DFT results

Within r2SCAN meta-GGA, PdCu3Zn (C2/m) is found to have a ħω_p of 7.35 eV, an RMS Fermi velocity of 9.30 ×10⁵ m/s, a bulk resistivity × electron mean free path of 8.64 ×10⁻¹⁶ Ω m², a smallest principal plasma frequency of 6.71 eV, a maximum plasma frequency of 7.66 eV and a ρλ product along the best axis of 8.05 ×10⁻¹⁶ Ω m². Sr2CaZn6 (P6/mmm, #191) was studied in r2SCAN meta-GGA, where its ħω_p equals 5.76 eV, its RMS Fermi velocity equals 6.91 ×10⁵ m/s, its bulk resistivity × electron mean free path equals 11.2 ×10⁻¹⁶ Ω m², its smallest principal plasma frequency equals 5.43 eV, its maximum plasma frequency equals 5.91 eV and its ρλ product along the best axis equals 10.9 ×10⁻¹⁶ Ω m². MoRu6Al5 (Cmmm, #65) was studied in r2SCAN meta-GGA, where its ħω_p equals 4.30 eV, its RMS Fermi velocity equals 4.10 ×10⁵ m/s, its bulk resistivity × electron mean free path equals 13.0 ×10⁻¹⁶ Ω m², its smallest principal plasma frequency equals 3.98 eV, its maximum plasma frequency equals 4.49 eV and its ρλ product along the best axis equals 12.2 ×10⁻¹⁶ Ω m². Within r2SCAN meta-GGA, η-Ti4Ni2O is found to have a ħω_p of 1.77 eV, an RMS Fermi velocity of 1.51 ×10⁵ m/s, a bulk resistivity × electron mean free path of 28.0 ×10⁻¹⁶ Ω m² and a transport spin polarisation of 24 %. Within r2SCAN meta-GGA, La2ScPd4Ga3 (P-4m2) is found to have a ħω_p of 3.59 eV, an RMS Fermi velocity of 4.00 ×10⁵ m/s, a bulk resistivity × electron mean free path of 16.0 ×10⁻¹⁶ Ω m², a smallest principal plasma frequency of 1.72 eV, a maximum plasma frequency of 4.22 eV and a ρλ product along the best axis of 11.6 ×10⁻¹⁶ Ω m². PdPt9Al2 (P4/mmm, #123) was studied in r2SCAN meta-GGA, where its ħω_p equals 4.21 eV, its RMS Fermi velocity equals 3.44 ×10⁵ m/s, its bulk resistivity × electron mean free path equals 10.2 ×10⁻¹⁶ Ω m², its smallest principal plasma frequency equals 3.54 eV, its maximum plasma frequency equals 4.51 eV and its ρλ product along the best axis equals 9.09 ×10⁻¹⁶ Ω m². Within r2SCAN meta-GGA, Sc2Ni2Si (Immm, #71) is found to have a ħω_p of 4.33 eV, an RMS Fermi velocity of 3.90 ×10⁵ m/s, a bulk resistivity × electron mean free path of 11.1 ×10⁻¹⁶ Ω m², a smallest principal plasma frequency of 2.65 eV, a maximum plasma frequency of 5.56 eV and a ρλ product along the best axis of 7.39 ×10⁻¹⁶ Ω m². Within r2SCAN meta-GGA, Rh3PtZn4 (R-3m, #166) is found to have a ħω_p of 6.15 eV, an RMS Fermi velocity of 7.18 ×10⁵ m/s, a bulk resistivity × electron mean free path of 10.1 ×10⁻¹⁶ Ω m², a smallest principal plasma frequency of 5.93 eV, a maximum plasma frequency of 6.26 eV and a ρλ product along the best axis of 9.85 ×10⁻¹⁶ Ω m². Within r2SCAN meta-GGA, ZrPtH (P4/nmm, #129) is found to have a ħω_p of 5.01 eV, an RMS Fermi velocity of 6.51 ×10⁵ m/s, a bulk resistivity × electron mean free path of 13.3 ×10⁻¹⁶ Ω m², a smallest principal plasma frequency of 4.40 eV, a maximum plasma frequency of 5.29 eV and a ρλ product along the best axis of 12.4 ×10⁻¹⁶ Ω m². Within r2SCAN meta-GGA, Y2Cu3Ga5 (Ibam, #72) is found to have a ħω_p of 4.80 eV, an RMS Fermi velocity of 6.45 ×10⁵ m/s, a bulk resistivity × electron mean free path of 14.9 ×10⁻¹⁶ Ω m², a smallest principal plasma frequency of 4.63 eV, a maximum plasma frequency of 4.89 eV and a ρλ product along the best axis of 14.6 ×10⁻¹⁶ Ω m². Within r2SCAN meta-GGA, TiPtGa2 (Cmcm, #63) is found to have a ħω_p of 3.83 eV, an RMS Fermi velocity of 4.74 ×10⁵ m/s, a bulk resistivity × electron mean free path of 17.5 ×10⁻¹⁶ Ω m², a smallest principal plasma frequency of 3.09 eV, a maximum plasma frequency of 4.32 eV and a ρλ product along the best axis of 14.7 ×10⁻¹⁶ Ω m². Pd14AuIn (Amm2, #38) was studied in r2SCAN meta-GGA, where its ħω_p equals 4.14 eV, its RMS Fermi velocity equals 2.99 ×10⁵ m/s, its bulk resistivity × electron mean free path equals 10.7 ×10⁻¹⁶ Ω m², its smallest principal plasma frequency equals 3.26 eV, its maximum plasma frequency equals 4.69 eV and its ρλ product along the best axis equals 8.50 ×10⁻¹⁶ Ω m². Within r2SCAN meta-GGA, La2Pd4AlGe3 (P-4m2, #115) is found to have a ħω_p of 4.09 eV, an RMS Fermi velocity of 4.57 ×10⁵ m/s, a bulk resistivity × electron mean free path of 14.9 ×10⁻¹⁶ Ω m², a smallest principal plasma frequency of 2.61 eV, a maximum plasma frequency of 4.66 eV and a ρλ product along the best axis of 11.6 ×10⁻¹⁶ Ω m². SrNi2Ge (P63/mmc, #194) was studied in r2SCAN meta-GGA, where its ħω_p equals 5.29 eV, its RMS Fermi velocity equals 6.09 ×10⁵ m/s, its bulk resistivity × electron mean free path equals 11.0 ×10⁻¹⁶ Ω m², its smallest principal plasma frequency equals 1.66 eV, its maximum plasma frequency equals 6.37 eV and its ρλ product along the best axis equals 7.69 ×10⁻¹⁶ Ω m². Within r2SCAN meta-GGA, Sc12MgNi6 (Im-3, #204) is found to have a ħω_p of 1.53 eV, an RMS Fermi velocity of 1.20 ×10⁵ m/s, a bulk resistivity × electron mean free path of 27.8 ×10⁻¹⁶ Ω m² and a transport spin polarisation of -29 %. Within r2SCAN meta-GGA, La4YC10 (Fmmm, #69) is found to have a ħω_p of 5.25 eV, an RMS Fermi velocity of 7.45 ×10⁵ m/s, a bulk resistivity × electron mean free path of 14.2 ×10⁻¹⁶ Ω m², a smallest principal plasma frequency of 4.53 eV, a maximum plasma frequency of 6.11 eV and a ρλ product along the best axis of 10.5 ×10⁻¹⁶ Ω m². V4W2Ga3C3 (C2/c, #15) was studied in r2SCAN meta-GGA, where its ħω_p equals 3.80 eV, its RMS Fermi velocity equals 3.81 ×10⁵ m/s, its bulk resistivity × electron mean free path equals 14.1 ×10⁻¹⁶ Ω m², its smallest principal plasma frequency equals 2.20 eV, its maximum plasma frequency equals 4.39 eV and its ρλ product along the best axis equals 11.0 ×10⁻¹⁶ Ω m². Mg2Ni3Ir (P63/mmc, #194) was studied in r2SCAN meta-GGA, where its ħω_p equals 3.31 eV, its RMS Fermi velocity equals 3.51 ×10⁵ m/s, its bulk resistivity × electron mean free path equals 18.0 ×10⁻¹⁶ Ω m², its smallest principal plasma frequency equals 2.21 eV, its maximum plasma frequency equals 3.74 eV and its ρλ product along the best axis equals 14.2 ×10⁻¹⁶ Ω m². Within r2SCAN meta-GGA, Sr2AuIn8 (P4/mmm, #123) is found to have a ħω_p of 5.19 eV, an RMS Fermi velocity of 7.71 ×10⁵ m/s, a bulk resistivity × electron mean free path of 15.3 ×10⁻¹⁶ Ω m², a smallest principal plasma frequency of 4.23 eV, a maximum plasma frequency of 5.61 eV and a ρλ product along the best axis of 13.7 ×10⁻¹⁶ Ω m². Within r2SCAN meta-GGA, Fe4Rh5In (P4/mmm, #123) is found to have a ħω_p of 3.17 eV, an RMS Fermi velocity of 3.04 ×10⁵ m/s, a bulk resistivity × electron mean free path of 19.1 ×10⁻¹⁶ Ω m², a smallest principal plasma frequency of 0.49 eV, a maximum plasma frequency of 3.87 eV and a ρλ product along the best axis of 12.9 ×10⁻¹⁶ Ω m². Fe5Rh2Pd2 (C2/m) was studied in r2SCAN meta-GGA, where its ħω_p equals 5.49 eV, its RMS Fermi velocity equals 4.65 ×10⁵ m/s, its bulk resistivity × electron mean free path equals 9.87 ×10⁻¹⁶ Ω m², its smallest principal plasma frequency equals 5.11 eV, its maximum plasma frequency equals 6.08 eV and its ρλ product along the best axis equals 7.48 ×10⁻¹⁶ Ω m². LaPtAs (P63/mmc, #194) was studied in r2SCAN meta-GGA, where its ħω_p equals 1.95 eV, its RMS Fermi velocity equals 4.18 ×10⁵ m/s, its bulk resistivity × electron mean free path equals 56.7 ×10⁻¹⁶ Ω m², its smallest principal plasma frequency equals 1.25 eV, its maximum plasma frequency equals 2.23 eV and its ρλ product along the best axis equals 45.4 ×10⁻¹⁶ Ω m². YBiPdSe3 (Cmcm) was studied in r²SCAN+rVV10, where its ħω_p equals 0.58 eV, its RMS Fermi velocity equals 2.77 ×10⁵ m/s, its bulk resistivity × electron mean free path equals 432 ×10⁻¹⁶ Ω m², its smallest principal plasma frequency equals 0.42 eV, its maximum plasma frequency equals 0.67 eV and its ρλ product along the best axis equals 316 ×10⁻¹⁶ Ω m². SrRh3Ge2 (Imma, #74) was studied in r2SCAN meta-GGA, where its ħω_p equals 4.00 eV, its RMS Fermi velocity equals 5.44 ×10⁵ m/s, its bulk resistivity × electron mean free path equals 18.4 ×10⁻¹⁶ Ω m², its smallest principal plasma frequency equals 2.09 eV, its maximum plasma frequency equals 6.16 eV and its ρλ product along the best axis equals 8.38 ×10⁻¹⁶ Ω m².